Computed values

Co1 Ge2 Pd3 (space group No. 38) by GGA-PBEsol → total magnetic moment per atom 0.26 μB per atom
BaMn2SnO6 (space group P4/mmm), at 3 GPa by GGA-PBEsol → N(E) within ~0.2 eV of E_F 0.243 states/eV per atom, spin polarization around the Fermi energy 72.73 %, maximum site-projected spin moment 2.852 μB
Mo1 S2 Te2 W1 (space group No. 156), (0001) biaxial strain, ε = +4.5% by PBE+D3(BJ) → lowest optical-branch frequency at the BZ center (negative for an imaginary mode) 28.13 1/cm
C3 Ge1 (space group No. 115) by GGA-PBE → bulk modulus 250 GPa